DFT results

## reaction Ir(acac)3(g) + 11/6 (CH3)3CNH2(g) → Ir(s) + 6 CH3C(CH2)OH(g) + 5/6 CH3CCH(g) + 11/6 HCN(g), acac: acetylacetonate
optB88-vdW//rev-vdW-DF2 results
remark: this method missed its lab check, putting depositions too far uphill
electronic contribution to the reaction energy: 8.07 eV
free energy of reaction, ΔG_r, at 200 °C and a partial pressure of 1 bar for each gas: 2.55 eV
free energy of reaction, ΔG_r, at 300 °C and a partial pressure of 1 bar for each gas: 1.51 eV
free energy of reaction, ΔG_r, at 400 °C and a partial pressure of 1 bar for each gas: 0.48 eV

## reaction Ni(iPr-amd)2(g) → Ni(s) + 2 CH3CH(CH3)NCHCH3(g) + 2 CH3CN(g) + C2H4(g) + H2(g), iPr-amd: N,N'-diisopropylacetamidinate
RPBE//rev-vdW-DF2 results
remark: this method missed its lab check, putting depositions too far uphill
electronic contribution to the reaction energy: 1.34 eV
free energy of reaction, ΔG_r, at 200 °C and a partial pressure of 1 bar for each gas: -3.28 eV
free energy of reaction, ΔG_r, at 300 °C and a partial pressure of 1 bar for each gas: -4.11 eV
free energy of reaction, ΔG_r, at 400 °C and a partial pressure of 1 bar for each gas: -4.94 eV